DFT results

* triclinic ordered Cu2GeSTe0.5Se1.5 [#1]: r2SCAN formation energy -0.28 eV/atom
* In2SnO5 [Cmcm]: MACE-MPA-0+D3(BJ) (machine-learned potential) formation energy -1.80 eV/atom
* monoclinic Ni3Pt4Fe2 [#12]: PBEsol formation energy -0.15 eV/atom
* monoclinic ordered W0.4Mo0.6S0.4Se1.6 [#8]: HSE06+D3(BJ) (remark: doubtful: it includes the strain energy of another functional's geometry) formation energy -0.75 eV/atom
* tetragonal Al8Cu2Ni2PtCo3 [#107]: PBEsol formation energy -0.56 eV/atom
* tetragonal Al2Rh2Sr [#129]: r2SCAN formation energy -0.79 eV/atom
* trigonal Fe3LaCaSrO9 [#156]: SCAN (remark: doubtful: it includes the strain energy of another functional's geometry) formation energy -2.51 eV/atom
* orthorhombic Sn4PtIrSr2 [#38]: r2SCAN formation energy -0.70 eV/atom
* tetragonal AuCo8 [#139]: PBEsol formation energy 0.08 eV/atom
* monoclinic ordered YAgSe0.25S0.75Te [#6]: MACE-MPA-0 (machine-learned potential) formation energy -1.16 eV/atom
* monoclinic V3Ca2O8 [#12]: HSE06 formation energy -2.87 eV/atom
* Rh3BSn [P4/mbm]: PBEsol formation energy -0.45 eV/atom
* Y3In2N5 [Immm]: r2SCAN formation energy -1.13 eV/atom
* trigonal Sn4Ag9Au3 [#156]: MACE-MPA-0 (machine-learned potential) formation energy 0.05 eV/atom
* monoclinic Al5GaAs4Sb2 [#3]: PBEsol formation energy -0.30 eV/atom
* monoclinic Nb2AgCuO6 [#4]: SevenNet-0 (machine-learned potential) formation energy -1.80 eV/atom